Computed values

formula & symmetry & measured & theory & result \\
\hline
Yb2SbF7 & Cmcm & - & GGA-PBE & density 6.71 g/cm³; energy above competing phases 112 meV/atom; cohesive energy 4.49 eV/atom \\
titanium silver hydride Ti2AgH2 & No. 139 & - & rev-vdW-DF2 & magnetic moment 0.00 μB per atom \\
IO3 & No. 12 & - & diffusion Monte Carlo on cohesion (with LDA's fixed nodes, against r2SCAN+rVV10) & correction by diffusion Monte Carlo to the cohesive energy -0.40 eV per atom \\
Li4Fe5(PO4)6 & P-1 & - & r2SCAN+U & swelling with the Li, against the emptied crystal 4.0 %; mean voltage for removing all the Li 4.93 V; mean binding energy of the Li 4.93 eV per atom; energy above rivals with all the Li removed 102 meV per atom; energy above rivals once emptied of Li 102 meV per atom \\
cesium hydride CsH & No. 63 & CsH (Fm-3m): band gap 4.4 eV (at zero pressure) & HSE & calculated least direct gap 3.52 eV \\
Eu4H3Cl5 & No. 111 & - & r2SCAN+U, with Eu²⁺ and U = 5 eV & position of the lowest empty 4f level by r2SCAN+U 11.1 eV; position of the highest filled 4f level by r2SCAN+U 0.8 eV \\
barium lead hafnium oxide Ba3PbHf2O9 & No. 164 & - & r2SCANh & formation energy -3.08 eV per atom \\
ordered Hf0.5Ti0.5Fe2 & No. 216 & - & r²SCAN & magnetic moment 1.19 μB per atom \\